First-principles data

formula	space group	method	bulk modulus [GPa]
Cd2Sn2PSb3	C2	PET-OMat-S (machine-learned potential)	38
K2RbYI6	R3	DFT-PBEsol	10